Task: estimate the r2SCAN meta-GGA result for a v_Pt⁰ center (site 3 of 3) in Y₂Pt₄InGa₃ (space group P-4m2, No. 115) (30-atom supercell).
Answer: mean outward shift of the defect site's first shell of neighbours -0.070 Å and largest shift of a host atom 0.341 Å